Relaxed structures from a DFT study of an O vacancy near the interface of HfO2/SiO2 on Si(110)

They can include metastable forms and reference structures, such as a clean host or a free molecule. Learned potentials proposed many of the starting structures, and made any amorphous part.

A periodic cell (H8Hf68O259Si244, charge -2), relaxed in HSE06:
579
Lattice="10.8885 11.549 0 -10.8885 11.549 0 -0.6497 0.8591 35.8661" pbc="T T T"
Si 2.405 5.889 0.21
Si 2.407 17.441 0.208
Si -2.863 6.038 0.329
Si 1.179 7.941 0.343
Si -4.164 8.018 0.3
Si 6.72 8.021 0.297
Si -8.338 9.899 0.276
Si 2.549 9.895 0.273
Si -2.865 17.591 0.315
Si 1.182 19.495 0.347
Si -2.971 10.081 0.372
Si 7.917 10.082 0.374
Si -4.117 15.552 0.376
Si 6.773 15.552 0.385
Si -2.77 13.641 0.541
Si -8.29 13.728 0.508
Si 2.602 13.727 0.502
Si 1.117 3.982 0.593
Si -9.644 11.816 0.587
Si 1.246 11.816 0.58
Si -4.376 11.972 0.554
Si 6.515 11.973 0.557
Si 8.121 13.642 0.553
Si 1.12 15.53 0.578
Si 3.937 6.002 2.11
Si 3.939 17.551 2.108
Si -5.575 7.948 2.213
Si 5.311 7.948 2.212
Si -6.991 9.84 2.245
Si 3.896 9.841 2.244
Si -1.544 6.017 2.315
Si -0.161 7.954 2.307
Si -1.55 9.893 2.296
Si -5.525 15.657 2.295
Si 5.364 15.656 2.302
Si -1.545 17.566 2.3
Si -0.161 19.504 2.307
Si -1.551 21.441 2.299
Si -5.7 11.797 2.425
Si 5.19 11.796 2.428
Si -1.441 13.687 2.443
Si -6.947 13.77 2.41
Si 3.943 13.769 2.407
Si -0.115 0.21 2.474
Si -1.442 2.139 2.457
Si -0.185 4.096 2.499
Si -0.112 11.759 2.467
Si -0.186 15.645 2.479
Si 2.597 6.016 4.138
Si 2.597 17.565 4.133
Si -2.876 6.028 4.244
Si -4.262 7.923 4.187
Si 1.2 7.921 4.227
Si 6.625 7.922 4.185
Si -8.315 9.825 4.216
Si -2.889 9.839 4.231
Si 2.574 9.826 4.216
Si 7.998 9.838 4.234
Si -4.218 15.651 4.243
Si -2.877 17.576 4.229
Si 1.2 19.469 4.226
Si -9.632 11.765 4.326
Si -4.24 11.765 4.263
Si 1.257 11.766 4.32
Si 6.65 11.765 4.268
Si -8.342 13.738 4.294
Si -2.898 13.698 4.278
Si 2.549 13.737 4.29
Si 7.992 13.699 4.293
Si 1.218 15.667 4.334
Si 6.672 15.651 4.252
Si 1.218 4.12 4.357
Si 3.92 5.992 6.112
Si -5.602 7.905 6.115
Si 5.285 7.904 6.114
Si -6.948 9.827 6.143
Si 3.944 9.828 6.144
Si -5.599 15.625 6.142
Si 3.923 17.542 6.107
Si -0.162 0.208 6.178
Si -1.512 2.146 6.21
Si -1.519 6.004 6.167
Si -0.141 7.911 6.163
Si -1.522 9.828 6.157
Si -5.606 11.762 6.165
Si -0.162 11.757 6.17
Si 5.289 11.762 6.172
Si -6.95 13.7 6.177
Si -1.514 13.692 6.192
Si 3.944 13.699 6.173
Si -0.16 15.63 6.238
Si 5.292 15.626 6.151
Si -1.52 17.551 6.15
Si -0.143 19.458 6.16
Si -1.521 21.376 6.159
Si -0.16 4.085 6.269
Si -4.267 7.889 8.04
Si 6.621 7.893 8.037
Si -9.655 11.744 8.044
Si 1.239 11.744 8.031
Si -2.899 17.532 8.044
Si -2.893 5.982 8.066
Si 2.58 5.964 8.082
Si 1.239 7.903 8.069
Si -8.303 9.822 8.077
Si -2.914 9.81 8.069
Si 2.59 9.823 8.078
Si 7.98 9.81 8.072
Si -4.253 11.754 8.078
Si 6.647 11.755 8.086
Si -8.318 13.682 8.09
Si -2.888 13.678 8.113
Si 2.581 13.68 8.084
Si 8.009 13.684 8.136
Si -4.245 15.599 8.061
Si 6.649 15.601 8.073
Si 2.581 17.515 8.071
Si 1.236 19.451 8.066
Si 1.214 4.05 8.198
Si 1.22 15.598 8.151
Si -1.465 5.974 9.93
Si -0.184 11.708 9.86
Si -1.47 17.528 9.901
Si -0.191 23.265 9.877
Si -1.476 2.112 10.049
Si 3.921 5.92 10.039
Si -5.631 7.869 9.958
Si -0.133 7.896 9.97
Si 5.254 7.874 9.954
Si -6.974 9.809 10.039
Si -1.529 9.796 9.97
Si 3.924 9.815 10.038
Si -5.628 11.743 9.985
Si 5.283 11.743 9.997
Si -7.008 13.679 10.036
Si -1.475 13.65 10.012
Si 3.904 13.673 10.028
Si -5.587 15.562 9.993
Si 5.313 15.567 10.008
Si 3.922 17.469 10.029
Si -0.137 19.449 9.967
Si -1.531 21.35 9.98
Si -0.15 4.056 10.146
Si -0.158 15.601 10.072
Si 1.132 11.704 11.74
Si -2.774 5.959 11.831
Si -4.164 7.837 11.777
Si 6.712 7.858 11.776
Si -9.773 11.717 11.764
Si -4.216 11.737 11.847
Si 2.371 13.693 11.846
Si -4.03 15.539 11.773
Si 6.856 15.55 11.808
Si -2.807 17.518 11.78
Si 1.251 7.84 11.87
Si -2.853 9.794 11.924
Si 8.05 9.798 11.948
Si 6.685 11.746 11.878
Si -8.535 13.706 11.871
Si 1.242 19.386 11.872
Si 2.556 5.917 11.998
Si -8.382 9.819 11.963
Si 2.526 9.814 11.966
Si -2.781 13.575 11.965
Si 8.112 13.596 12.012
Si 2.549 17.462 11.978
Si 1.036 15.593 12.121
Si 1.035 4.068 12.236
Si -5.506 15.61 13.494
Si 5.371 15.616 13.527
Si -5.733 11.94 13.597
Si 5.148 11.948 13.614
Si -7.042 13.85 13.589
Si 3.833 13.859 13.595
Si -5.502 7.969 13.652
Si 5.391 7.97 13.67
Si -6.793 9.878 13.711
Si 4.097 9.882 13.74
Si -0.131 11.682 13.679
Si -0.141 23.277 13.713
Si 4.092 5.97 13.792
Si -0.075 7.757 13.768
Si -1.4 9.661 13.816
Si -1.62 17.506 13.779
Si 4.071 17.521 13.789
Si -0.08 19.283 13.775
Si -1.376 21.22 13.848
Si -1.602 5.968 13.86
Si -1.666 13.418 14.087
Si -0.448 15.509 14.125
Si -1.681 1.912 14.161
Si -0.439 3.998 14.401
O 1.231 11.835 14.659
O -9.666 11.916 14.686
H -2.617 6.269 14.907
O -4.545 8.319 14.946
H -5.029 12.185 14.858
H 5.833 12.218 14.88
H -2.6 17.709 14.883
O 6.357 8.285 14.967
O -7.57 14.294 15.127
O 3.29 14.3 15.129
O 0.852 7.794 15.166
O -5.214 15.462 15.162
O 5.631 15.476 15.202
O 0.829 19.208 15.187
O 3.545 5.431 15.292
O -2.145 9.325 15.263
O -7.043 9.631 15.341
O 3.508 16.998 15.288
O -2.139 20.87 15.282
O 3.838 9.656 15.371
O -2.635 12.996 15.392
O 8.211 12.99 15.419
O 0.223 15.747 15.652
Si -6.727 15.537 15.817
Si 4.105 15.555 15.832
Si -3.621 9.211 15.907
Si 7.272 9.196 15.919
O 6.818 10.746 16.111
O -4.043 10.768 16.123
Si -9.621 11.458 16.215
Si 1.253 11.515 16.223
O 0.49 21.595 16.237
O 0.422 10.139 16.38
Si 0.908 8.606 16.546
Si 0.945 20.078 16.527
Si -3.265 12.112 16.611
Si 7.576 12.092 16.623
Si -0.284 4.41 16.902
Si -7.442 9.835 16.864
Si 3.426 9.875 16.89
O -8.177 11.278 16.903
O 2.692 11.321 16.923
O 0.511 12.68 17
O -10.417 12.483 17.111
O 2.387 8.659 17.204
Si -0.152 16.022 17.18
O 2.428 20.148 17.175
O -1.645 5.269 17.251
O -3.719 8.47 17.328
O 7.193 8.473 17.352
O -6.758 15.403 17.406
O 4.036 15.447 17.428
O -1.505 16.907 17.359
O 6.492 12.916 17.531
O -4.333 12.951 17.527
O -0.1 8.007 17.628
O -2.096 11.626 17.632
O 8.74 11.61 17.649
O -0.054 19.578 17.673
O -0.51 3.071 17.808
O 0.879 5.184 17.773
O -0.482 14.691 18.034
O 1.032 16.785 17.987
O -6.368 9.864 18.079
O 4.506 9.883 18.101
Si 0.442 1.909 18.362
Si 0.467 13.451 18.386
Si -2.318 5.692 18.63
O -3.909 5.851 18.631
Si -2.251 17.294 18.712
O -3.842 17.425 18.662
O 1.918 13.843 19.007
O -8.983 13.856 18.955
O -1.957 7.273 19.077
Hf -4.059 7.911 19.142
Si -4.359 13.331 19.105
Si 6.486 13.325 19.101
Si -0.453 7.931 19.176
O -1.907 18.871 19.156
Hf -4.033 19.486 19.171
Si -0.411 19.554 19.22
O 7.266 14.696 19.32
Hf -7.234 15.241 19.293
Hf 3.626 15.249 19.33
Si 1.129 5.405 19.384
O -3.59 14.707 19.353
Hf -1.763 11.085 19.469
Hf 9.115 11.143 19.494
O 2.711 5.438 19.586
Si -6.675 9.463 19.637
O -0.109 12.528 19.625
Si 1.229 17.086 19.585
O -0.164 1.081 19.661
O -6.135 7.887 19.667
O 4.772 7.887 19.68
Si 4.215 9.46 19.655
O -5.861 13.57 19.76
O 4.982 13.583 19.751
O 2.814 17.109 19.817
O 0.507 6.845 19.871
O -0.532 9.359 19.945
O -3.185 9.592 19.866
O 7.711 9.618 19.896
O -1.943 4.961 20.03
O -3.603 12.142 19.961
O 7.246 12.155 19.978
O 0.579 18.531 19.975
O -0.521 20.993 19.956
O -8.162 9.788 20.117
O 2.727 9.782 20.136
O -1.908 16.529 20.096
O 0.485 4.261 20.34
O 0.56 15.917 20.47
O 4.985 16.306 20.512
O -5.906 16.38 20.481
Hf -3.923 4.54 20.699
O -5.663 10.116 20.712
O 5.224 10.105 20.739
Hf -3.922 16.106 20.711
O -4.215 6.702 21
Hf -9.299 13.032 21.038
O -4.173 18.282 21.027
Hf 1.601 12.99 21.056
O -7.895 14.488 21.094
O 2.978 14.482 21.126
Hf 4.468 18.177 21.404
Hf 4.55 6.677 21.466
O -1.85 11.248 21.511
O 9.02 11.289 21.537
Hf -3.98 10.741 21.575
Hf 6.905 10.753 21.599
Hf -0.804 4.649 21.841
O -7.74 12.03 21.772
O 3.163 12.017 21.792
Hf -6.313 13.633 21.948
Hf -0.805 16.179 21.919
O 3.111 7.966 22.032
O -10.182 11.201 21.964
O 0.715 11.178 21.977
Hf 4.577 13.644 21.963
O 3.077 19.51 22.019
O -1.361 7.417 22.071
Hf -8.414 10 22.122
Hf 2.479 9.988 22.139
O -4.527 14.624 22.06
O 6.376 14.598 22.052
O -1.336 19.016 22.105
Hf -0.909 9.399 22.209
Hf -0.898 20.999 22.232
O -2.822 5.012 22.485
O -2.818 16.569 22.514
O -3.106 9.187 22.581
O -5.238 11.995 22.607
O 5.642 12 22.621
O -3.093 20.766 22.62
O -1.45 2.885 22.666
O -1.461 14.403 22.691
O 1.007 2.16 22.805
O 3.416 5.574 22.771
Hf -3.173 7.099 22.788
O 0.994 13.691 22.807
O 3.371 17.122 22.789
Hf -3.13 18.671 22.817
O 0.542 5.524 22.883
O 0.94 8.749 22.909
O 0.944 20.339 22.941
O 0.491 17.096 22.984
O -5.299 7.383 23.092
O 5.628 7.403 23.124
Hf -0.761 12.4 23.225
Hf 10.132 12.439 23.219
Hf 1.778 6.948 23.416
Hf 1.763 18.524 23.44
O -7.115 10.017 23.743
O -7.145 14.437 23.7
Hf -3.329 14.436 23.74
O 3.741 14.436 23.712
Hf 7.571 14.458 23.731
O 3.765 10.015 23.77
O -1.101 10.466 23.875
O -2.669 12.501 23.87
O 8.226 12.537 23.872
O -1.086 22.06 23.895
O 5.963 16.234 24.439
O -4.921 16.227 24.455
Hf -6.883 16.378 24.518
Hf 3.996 16.381 24.519
Hf -6.027 8.482 24.603
Hf 4.859 8.492 24.633
O -4.622 10.114 24.617
O 6.261 10.126 24.627
Hf -5.936 11.666 24.557
Hf 4.95 11.68 24.569
O -2.566 6.695 24.732
Hf -8.986 13.846 24.718
Hf 1.894 13.84 24.724
O 3.326 7.094 24.816
O -4.847 13.407 24.792
O 6.044 13.416 24.795
O -2.556 18.236 24.754
O 3.315 18.657 24.824
O -10.703 12.717 24.996
O 0.19 12.685 24.996
O -7.771 12.324 25.241
O 2.082 4.278 25.251
O 0.678 6.773 25.319
O 3.114 12.328 25.251
O 2.075 15.82 25.259
Hf -2.624 10.523 25.392
Hf 8.262 10.536 25.391
O 0.679 18.346 25.358
O -2.955 3.519 25.635
O -2.955 15.051 25.638
Hf -3.757 5.443 26.003
O -5.038 7.085 25.988
O -1.232 9.17 25.975
Hf -3.752 16.981 26.015
O -5.029 18.629 26.005
O -1.245 20.724 25.966
Hf -1.097 7.3 26.094
Hf -1.101 18.858 26.12
O -1.988 12.002 26.454
O 8.895 12.014 26.457
O 3.891 5.406 26.648
O -6.402 9.226 26.577
O 4.492 9.22 26.595
O -5.661 11.803 26.619
O 5.227 11.803 26.631
O 3.884 16.958 26.644
Hf -4.464 13.882 26.737
Hf 6.429 13.897 26.735
Hf 1.752 5.677 26.79
Hf 1.748 17.22 26.795
O -9.293 13.605 26.874
O 1.587 13.602 26.878
Hf -10.993 12.081 27.037
Hf -0.102 12.073 27.044
O -3.545 9.87 27.069
O 7.343 9.877 27.07
O -6.49 14.111 27.204
O 4.398 14.115 27.206
O -2.312 6.128 27.311
O -2.316 17.674 27.33
Hf -6.447 7.338 27.449
O -9.166 10.837 27.366
O 1.728 10.833 27.369
Hf -7.652 12.352 27.4
Hf 3.238 12.355 27.409
O -4.662 15.808 27.414
O 6.22 15.823 27.402
Hf 4.454 7.328 27.465
O 0.143 4.681 27.561
O 2.439 7.541 27.593
O 0.138 16.237 27.574
O 2.428 19.089 27.604
Hf -5.198 10.21 27.9
Hf 5.698 10.21 27.915
O -0.127 7.415 27.956
O -0.148 18.985 27.985
Hf 1.111 9.038 28.27
Hf 1.107 20.594 28.277
Hf -6.496 15.732 28.431
Hf 4.393 15.738 28.43
O -0.434 1.775 28.463
O 2.454 4.557 28.462
O -0.494 10.464 28.486
O -4.057 13.144 28.492
O 6.826 13.178 28.499
O -0.438 13.32 28.467
O 2.453 16.101 28.465
O -0.501 22.019 28.482
Hf 1.03 3.055 28.697
Hf 1.024 14.604 28.704
O -5.565 8.507 28.919
O 5.339 8.502 28.933
Hf -1.125 5.68 28.974
O -6.618 11.438 29.001
O 4.274 11.441 29.01
Hf -1.128 17.237 28.992
O -5.99 17.61 29.032
O 4.894 17.619 29.02
O -8.266 13.387 29.255
O 2.618 13.385 29.259
O -2.635 4.622 29.716
O -2.831 11.291 29.69
O 8.038 11.297 29.666
O -2.64 16.181 29.732
Si -1.379 22.209 29.844
Si -1.356 10.662 29.858
Si -3.578 12.699 29.959
Si 7.305 12.71 29.957
O 0.191 4.357 30.127
O 1.741 8.952 30.07
O 0.187 15.907 30.135
O 1.736 20.516 30.078
O -6.223 14.846 30.332
O 4.662 14.853 30.331
O -1.613 9.195 30.381
O -1.659 20.74 30.351
O -1.178 6.755 30.629
Hf -5.533 7.238 30.628
Hf 5.356 7.23 30.643
Hf -6.796 12.691 30.584
Hf 4.093 12.697 30.59
O 8.327 13.748 30.623
O -2.569 13.751 30.619
O -1.175 18.31 30.649
O -0.455 11.526 30.872
O -4.871 12.454 30.885
O 6.018 12.464 30.889
O -0.488 23.065 30.873
O -3.67 7.608 31.005
O -3.674 19.139 31.042
Si -2.72 3.749 31.064
Si -2.726 15.298 31.072
Si -2.106 7.924 31.218
Si -2.111 19.478 31.225
O -6.903 8.405 31.367
O 3.983 8.399 31.374
Si 2.391 8.495 31.5
Si 2.394 20.048 31.501
O 0.42 2.334 31.63
O 0.429 13.89 31.641
Si 0.05 3.917 31.703
Si 0.048 15.47 31.711
Si -5.706 15.601 31.731
Si 5.187 15.609 31.727
O -6.054 17.15 31.702
O 4.844 17.159 31.694
O 1.786 7.058 31.926
O -4.109 15.455 31.876
O 6.785 15.46 31.865
O 1.791 18.608 31.921
O -1.503 4.098 32.094
O -7.598 11.792 32.122
O 3.296 11.794 32.127
Si -11.12 12.471 32.137
Si -0.218 12.475 32.143
O -1.507 15.641 32.103
O 1.997 9.539 32.65
O 1.098 4.68 32.658
O 1.092 16.237 32.666
O 2.004 21.083 32.661
O -1.918 8.319 32.77
O -6.465 14.682 32.845
O 4.433 14.692 32.845
O -1.899 19.905 32.766
O -1.598 12.689 32.947
O 9.286 12.697 32.952
Si -8.608 11.047 33.148
Si 2.285 11.046 33.149
O -10.028 11.801 33.094
O 0.87 11.81 33.108
Si 1.278 6.213 33.2
Si 1.278 17.772 33.199
O -0.198 6.627 33.666
O -0.196 18.195 33.664
Si -1.309 7.693 34.109
Si -1.307 19.261 34.106
O 2.257 6.436 34.486
Si -1.907 12.741 34.531
Si 8.984 12.743 34.537
Si -6.523 14.652 34.481
Si 4.373 14.656 34.482
O 2.26 17.995 34.483
O -8.15 10.967 34.705
O 2.746 10.953 34.705
O -2.462 6.92 34.924
O -2.69 11.375 34.93
O 8.199 11.378 34.933
O -2.723 14.082 34.944
O -2.47 18.485 34.905
H -5.708 8.845 34.968
O -0.606 8.85 34.991
H 5.176 8.854 34.966
O -5.84 13.285 35.027
O 5.055 13.289 35.028
O 8.174 14.085 34.958
O -8.063 14.669 34.963
O 2.831 14.669 34.958
O -5.752 16.001 34.961
O 5.141 16.005 34.967
O -0.607 20.41 35
O -0.472 1.293 35.232
O -0.478 12.849 35.231
H -0.482 4.671 35.323
H -0.47 16.22 35.301
